{"formula": "Ta(CH3OH)(CH3O)4(NH) adsorbed on the nitrogen-terminated (10-11) face of epsilon-phase TaN", "xc": "optB88-vdW//rev-vdW-DF2", "remark": "the same calculation in rev-vdW-DF2 missed its lab check; some starts fell apart, so it may be short-lived", "reaction energy of formation from solid tantalum and the gases CH4, H2O, NH3 and H2 [eV]": -3.17}